TiAuZnAl (Pmmm)
functional: PBEsol
min. optical phonon freq. at Γ (imag. as negative): 96.66 cm⁻¹

HfWNb2C4 (Pmmm)
functional: AM05
D(E) averaged from about 0.2 eV below to about 0.2 eV above E_F: 0.335 states/eV per atom

BaLa2Hg3 (P4/mmm)
functional: HSEsol
mean atomic volume: 30.7 Å³ per atom

ordered InP0.8Sb0.2 (Cm)
functional: PBEsol
Debye temperature Θ_D from the average sound velocity: 266.1 K

CaY2Zn2Au (I4mm)
functional: r2SCAN
calculated bandgap: 0.00 eV

rhombohedral BaTiO3 (R3m), -1.6% biaxial strain in the (11-20) plane
functional: LDA
strain energy per atom: 6.948 meV/atom
avg. in-plane stress (+ = tension): -5.858 GPa

NiSi2P3 (Imm2)
functional: MACE-MPA-0 (machine-learned potential)
remark: without LO-TO splitting
highest phonon wavenumber at q = 0 (without LO–TO splitting): 391 cm⁻¹

MgB2SeS3 (Cm), +2.25% biaxial strain in the (100) plane
functional: PBEsol
mean atomic volume: 18.1 Å³ per atom

HfNiSi (P4/nmm)
functional: HSE06
remark: without LO-TO splitting
highest phonon wavenumber at q = 0 (without LO–TO splitting): 382 cm⁻¹

NiAs-type CrTe
functional: HSE06
heat of formation: -0.50 eV atom⁻¹

SrThBr6 (C2/m)
functional: PET-MAD-S 1.6+D3(BJ) (machine-learned potential)
mean atomic volume: 37.8 Å³ per atom

NaInZrF6 (P312), on the lattice of NaInTiF6
functional: HSE06
calculated bandgap: 5.42 eV

Pb3CdSe2Te2 (R3m)
functional: PBEsol
remark: doubtful
average high-frequency dielectric constant: 9.358
zero-frequency electronic refractive index (directional average): 3.059

Na3InI2Cl4 (P-1), +3% biaxial strain in the (001) plane, other dimensions held
functional: HSE06
mean nearest-neighbour (NN) spacing: 2.732 Å
min. Cl–1NN distance: 2.579 Å
longest Cl bond length in the first coordination shell: 3.189 Å

ordered Mg0.5Zn0.5Hf2 (P4/mmm)
functional: r2SCAN
mean atomic volume: 21.0 Å³ per atom

Ga3AlAsSb3 (Cm)
functional: PBEsol
heat of formation: -0.16 eV atom⁻¹

CdHgZn2S4 (I-4)
functional: TASK
harmonic mean of the directional hole effective masses: 0.401 m₀

3C-BaCrO3
functional: SCAN
remark: not the ground state
mean atomic volume: 12.0 Å³ per atom

ScZrNi2 (Amm2)
functional: vdW-DF3-opt1
D(E) averaged from about 0.2 eV below to about 0.2 eV above E_F: 0.734 states/eV per atom
⟨v_F⟩: 3.199 10⁵ m/s

CoSi (P21/c)
functional: PBEsol+DMFT
calculated bandgap: 0.00 eV

Y2HfNiCu2Al3 (Amm2)
functional: PBEsol
remark: without LO-TO splitting
highest phonon wavenumber at q = 0 (without LO–TO splitting): 315 cm⁻¹

Na2CaCl4 (C2/m)
functional: r²SCAN+D3(BJ)
mean atomic volume: 25.0 Å³ per atom

CrMn2Ni (P4/mmm), +1.5% uniaxial strain along [100]
functional: MEAM (force field)
min. optical phonon freq. at Γ (imag. as negative): 167.0 cm⁻¹

Mo3Co2Ni (P-6m2)
functional: OFR2
heat of formation: 0.21 eV atom⁻¹